{"compound": "WCu4", "space_group": "R-3m, rhombohedral", "method": "EAM (force field)", "volume per atom [A^3/atom]": 13.6}
{"compound": "SnGe5", "space_group": "Cm", "system": "at 1 GPa", "method": "DFT-PBEsol", "volume per atom [A^3/atom]": 24.3}